Nb4IrPd3Si4 in Pm, Zr substituting for Nb (site 3 of 4), 1 in 8 by HSE06 → substitution energy -0.8 eV
orthorhombic Cd₃S₂Te in Fdd2, orthorhombic, Cl_S (site 3 of 3), 1-in-8 replacement by PBEsol → substitution energy 0.6 eV
hexagonal CoSiTi in P6̄2m, hexagonal, Nb_Ti, 1-in-9 replacement by PET-OMAD-S (machine-learned potential) → substitution energy 0.4 eV
orthorhombic CdSTe₂Zn₂ in Imm2, orthorhombic, Cl_S, 1-in-5 replacement by r²SCAN+SOC (remark: doubtful: it includes the strain energy of another functional's geometry) → substitution energy 1.0 eV
trigonal C₃CrTa₂ in P3̄m1, trigonal, Cu_Cr, 1-in-8 replacement by SevenNet-0 (machine-learned potential) → substitution energy 2.5 eV
rhombohedral Bi₂InO₆Sc in R3, rhombohedral, Cd_Bi (site 2 of 2), 1-in-8 replacement by r2SCAN → substitution energy 1.4 eV
triclinic Au₅In₄Ni in P1̄, triclinic, Ga_In (next to 4 Au and 2 Ni), 1-in-12 replacement by PET-OMat-S (machine-learned potential) (remark: doubtful: it relaxed to a cell whose proportions differ from the given one's by over 8%) → substitution energy 0.0 eV
Nb5Ni4P4 in P-1, Co substituting for Ni, 1 in 8 by HSE06 → substitution energy 0.9 eV